DFT results

compound & case & functional & remark & molecular desorption activation energy from the local Arrhenius slope at 250 °C [eV] & 150 °C rate constant for desorption as the intact molecule, as log10(k/s⁻¹) & 250 °C rate constant for desorption as the intact molecule, as log10(k/s⁻¹) & 350 °C rate constant for desorption as the intact molecule, as log10(k/s⁻¹) \\
\hline
amorphous SiO$_{2}$ with 4.1 OH per 100 Å² of surface & HfI4 adsorbed on a full inhibitor layer of butylphosphonic acid (bound by BuPO3H2 + OH* → PC4H10O3* + H2O; 3.4 per nm²), less one molecule per cell,, 1.45 nm² cell & transition-state theory on optB88-vdW//r²SCAN+rVV10 & not checked against measurements; one patch of a glass that a learned potential made; the slab has a lower form; with estimated vibrations & 2.34 & -10.0 & -4.7 & -1.0 \\